Crystal, Space group, Method, Remark, Top optical phonon [cm-1]
Mg3Y3PtSi2, P-62m, GGA-PBEsol, without LO-TO splitting, 316
La₂YScO₆, "P2₁/c, no. 14", GGA-PBEsol, without LO-TO splitting, 628
ZrTiAs₂Te₂, "Imm2, no. 44", SevenNet-l3i5 (machine-learned potential), without LO-TO splitting, 253
Pt₄Cu₃, "I4/mmm, no. 139", GGA-PBEsol, without LO-TO splitting, 247
Hf₅NbRu₆, "Immm, no. 71", GGA-PBEsol, without LO-TO splitting, 215
Cs₂PdS₂, "Cmc2₁, no. 36", GGA-PBEsol, without LO-TO splitting, 320
PtPdSi₂, "P2₁/m, no. 11", GGA-PBEsol, without LO-TO splitting, 394
Mg₂LaZn₂, "I4/mmm, no. 139", GGA-PBEsol, without LO-TO splitting, 268
SrPdF₆, "R-3m, no. 166", GGA-PBEsol, without LO-TO splitting, 578
Sc2Pt4AlGe, Amm2, GGA-PBEsol, without LO-TO splitting, 378
SnGeSb₄Te₈, "Pm, no. 6", SevenNet-l3i5+D3(BJ) (machine-learned potential), without LO-TO splitting, 172
FeCoPd₄, "P4/mmm, no. 123", PET-OMat-S (machine-learned potential), without LO-TO splitting, 243
Zr₄C₂SbS, "P-6m2, no. 187", PET-OMat-S (machine-learned potential), without LO-TO splitting, 545
AgCu₇, "P4/mmm, no. 123", EAM (force field), without LO-TO splitting, 257
CaYAuGe, "F-43m, no. 216", PET-OMAD-S (machine-learned potential), without LO-TO splitting, 196
GaAl3N3Sb, P3m1, rVV10, without LO-TO splitting, 733
SrLaAg2Ge2, P-3m1, PET-OMAD-S (machine-learned potential), doubtful: it relaxed to a cell whose proportions differ from the given one's by over 8%; without LO-TO splitting, 180
NbRu₂NiAl₂, "Amm2, no. 38", PET-OMat-S (machine-learned potential), without LO-TO splitting, 352
PtTe5, P2/m, GGA-PBEsol, without LO-TO splitting, 164
Pd₄Au₂Cu₅, "C2/m, no. 12", GGA-PBEsol, without LO-TO splitting, 217
Ti₃W₄, "R-3m, no. 166", GGA-PBEsol, without LO-TO splitting, 271
TiPtPdAu, I-4m2, EAM (force field), without LO-TO splitting, 233
Cd₄HgSe₅, "R3m, no. 160", MACE-MPA-0+D3(BJ) (machine-learned potential), without LO-TO splitting, 191
Ti₄CO₅, "C2/m, no. 12", MACE-MPA-0 (machine-learned potential), without LO-TO splitting, 570